DFT results

r²SCAN+rVV10 run on Ca3Y3MnSe8 in R-3m finished: Vzz at the Mn nucleus = 0.03 ×10²¹ V/m²
DFT-r2SCAN run on TaW4Si10 in I4/mmm finished: modulus of rigidity (G) = 193 GPa, modulus of elasticity in tension = 451 GPa, Poisson's ratio = 0.17, D_calc = 9.74 g/cc, bulk modulus (K) = 225 GPa, elastic anisotropy index Aᵁ = 0.23
r²SCAN+rVV10 run on Rb2PaCl6 in P-3m1 finished: saturation magnetic polarisation Js = 0.043 T
r²SCAN+U+rVV10 run on Rb2CuMnI6 in Cm finished: Vzz at the Cu nucleus = 2.83 ×10²¹ V/m², (Vxx − Vyy)/Vzz at the Cu site = 0.62, unsigned quadrupole coupling constant (QCC) of Cu = 15.0 MHz, highest-frequency Cu NQR line = 7.99 MHz, Vzz at the Mn nucleus = 3.58 ×10²¹ V/m², (Vxx − Vyy)/Vzz at the Mn site = 0.13
DFT-r2SCAN run on La5NiGe3 in P6_3/mcm finished: optical reflectivity R at 450 nm = 50 %, optical reflectivity R at 550 nm = 50 %, optical reflectivity R at 633 nm = 49 %, optical reflectivity R at 650 nm = 49 %
DFT-r2SCAN run on YHf2Rh2 in I4/mmm finished: average Y Bader charge = 1.68 e, average Hf Bader charge = 1.27 e, average Rh Bader charge = -2.11 e
r²SCAN+rVV10 run on Th4GeAsSe2 in P2/m finished: interband contribution to ε2 at 0.5 eV = 43, interband contribution to ε2 at 0.75 eV = 24, interband contribution to ε2 at 1 eV = 10, interband contribution to ε2 at 1.25 eV = 6.1, interband contribution to ε2 at 1.5 eV = 5.2, interband contribution to ε2 at 2 eV = 4.7
DFT-r2SCAN run on AgAl2O2(PO4) in C2/c finished: O 2p electron count per atom (filled states) = 5.1, mean energy of the filled oxygen 2p states measured from the valence band edge = -3.58 eV
DFT-r2SCAN run on YBi2O4Te in P4/mmm finished: Vzz at the O nucleus = -6.33 ×10²¹ V/m², (Vxx − Vyy)/Vzz at the O site = 0.94, unsigned quadrupole coupling constant (QCC) of O = 3.92 MHz, highest-frequency O NQR line = 1.05 MHz, Vzz at the Te nucleus = -44.8 ×10²¹ V/m², (Vxx − Vyy)/Vzz at the Te site = 0.00
r²SCAN+rVV10 run on CsRbSnTeSe2 in C2/m finished: average Cs Bader charge = 0.80 e, average Rb Bader charge = 0.81 e, average Sn Bader charge = 1.13 e, average Te Bader charge = -0.87 e, average Se Bader charge = -0.94 e
DFT-r2SCAN run on MgIn2Al in P4mm finished: plasma energy = 8.74 eV, square root of the mean-square Fermi velocity = 12.7 ×10⁵ m/s, ρλ = 8.64 ×10⁻¹⁶ Ω m², ħω_p,min = 7.46 eV, largest principal plasma frequency = 9.31 eV, ρλ along the most favorable axis = 7.81 ×10⁻¹⁶ Ω m²
r²SCAN+U run on Ca2NbVO6 in P21/c finished: effective electron mass at 2° to the ab-plane normal = 0.89 m0, effective electron mass in the b direction = 1.4 m0, effective electron mass at 2° to the a direction = 1.5 m0